Simulation summary

formula  case  functional  remark  result
clean Ru(0001)  band of the up-and-down vibration of H bonded to three Ru (mixed with the in-plane vibration of H bonded to three Ru; one mode per cell) at the reacting site before the step SiH3* → SiH2* + H* (earlier: SiH4 dissociates at its bond to H), lateral cell size 1.0 nm²  PBEsol  not checked against measurements; other bonds also changed, which the equation doesn't show  per-cell infrared absorption intensity for light polarized normal to the surface 0.0 km/mol
adsorbate-free β-Si₃N₄(0001) surface  band of the antisymmetric Si-N stretch of N bonded to three Si (mixed with the skeletal bend at Si bonded to four N; the lower in wavenumber of 2 such; one mode per cell) at the reacting site after the step SiMe3(NMe2) → SiMe3* + NMe2*, lateral cell size 1.5 nm²  rev-vdW-DF2  not checked against measurements; the product may have lower forms  per-cell infrared absorption intensity for light polarized normal to the surface 66 km/mol
low-cristobalite SiO₂(101) (single-silanol coverage: 4.9 nm⁻²)  band of the rock of CH3 bonded to Si (mixed with the antisymmetric Si-C stretch of CH3 bonded to Si; the 3rd highest in wavenumber of 3 such; 2 modes per cell) at the reacting site before the step O-SiMe3* + Si2Cl6 → O-Si(SiCl3)Cl2* + SiMe3Cl (earlier: SiMe3(NMe2) binds at O-H and loses NMe2 as HNMe2; SiCl3 = trichlorosilyl), lateral cell size 1.6 nm²  PBEsol  not checked against measurements; less sure, as it couples to atoms that were held; rough, from few k-points  in-plane IR intensity per cell (x + y) 25 km/mol
(2×1)-reconstructed Si(100) surface with each dimer atom capped by a single H  band of the Si-N stretch of N bonded to two C and Si (mixed with the N-C stretch of CH3 bonded to N; N-C stretch of CH2 bonded to C and N; one mode per cell) at the reacting site after the step Si-H* + Hf(NEtMe)4 → Si-NEtMe* + HfH(NEtMe)3, lateral cell size 1.2 nm²  PBEsol  not checked against measurements; the product may have lower forms  per-cell infrared absorption intensity for light polarized normal to the surface 6.8 km/mol
amorphous InGaZnO₄ with 6.9 OH/nm²  band of the bend of OH bonded to Ga (one mode per cell) at the reacting site after the step O-SiH3* + H2O → O-SiH2(OH)* + H2 (earlier: SiH3(NiPr2) binds at O-H and loses NiPr2 as HNiPr2), lateral cell size 1.2 nm²  r²SCAN+rVV10  not checked against measurements; one small patch, and a learned potential made the glass; the product may have lower forms  per-cell infrared absorption intensity for light polarized normal to the surface 9.3 km/mol
bare Mo(110)  band of the bend of CH bonded to two C and three Mo (mixed with the C-C stretch of C bonded to three C and Mo; the 4th highest in wavenumber of 4 such; one mode per cell) at the reacting site after the step Pt(MeCp)Me3 → Pt(MeCp)Me2* + Me*, 1.1 nm² cell  r²SCAN+rVV10  not checked against measurements; other bonds also changed, which the equation doesn't show; the product may have lower forms  per-cell infrared absorption intensity for light polarized normal to the surface 0.3 km/mol
clean (100) face of germanium with p(2×2)-ordered buckled dimers  band of the skeletal bend at N bonded to two C and Ge (mixed with the Ge-N stretch of N bonded to two C and Ge; motion of the slab's own bonds; one mode per cell) at the reacting site after the step SiMe3(NMe2) → SiMe3* + NMe2*, lateral cell size 1.3 nm²  PBEsol  not checked against measurements; the product may have lower forms  per-cell infrared absorption intensity for light polarized normal to the surface 1.1 km/mol
pristine m-HfO₂(1̄11) surface  band of the C-H stretch of CH3 bonded to Si (one mode per cell) at the reacting site after the step SiMe3Cl → SiMe3* + Cl*, lateral cell size 1.3 nm²  PBEsol  not checked against measurements; the product may have lower forms; rough, from few k-points  in-plane IR intensity per cell (x + y) 4.6 km/mol
hydroxylated α-Al2O3(1-102), with 4.1 terminal OH and 4.1 bridging OH per nm²  band of the bend of OH bonded to three Al (the highest in wavenumber of 4 such; 3 modes per cell) at the reacting site after the step O-H* + HfCl4 → O-HfCl3* + HCl, 1.2 nm² cell  PBEsol  not checked against measurements; the product may have lower forms; rough, from few k-points  in-plane IR intensity per cell (x + y) 1400 km/mol
hydroxylated (1̄11) face of monoclinic-phase ZrO₂ with bridge-bonded OH at an areal density of 4.5 nm⁻²  band of the antisymmetric Si-C stretch of CH3 bonded to Si (mixed with the rock of CH3 bonded to Si; 2 modes per cell) at the reacting site after the step O-H* + SiMe3(NMe2) → O-SiMe3* + HNMe2, lateral cell size 1.3 nm²  rev-vdW-DF2  not checked against measurements; the product may have lower forms  per-cell infrared absorption intensity for light polarized normal to the surface 0.2 km/mol
clean W(110)  band of the rock of CH3 bonded to Si (mixed with the rock of CH3 bonded to Si and W; the lower in wavenumber of 2 such; one mode per cell) at the reacting site after the step SiMe3(NMe2) → SiMe3* + NMe2*, lateral cell size 1.1 nm²  PBEsol  not checked against measurements; the product may have lower forms  per-cell infrared absorption intensity for light polarized normal to the surface 1.2 km/mol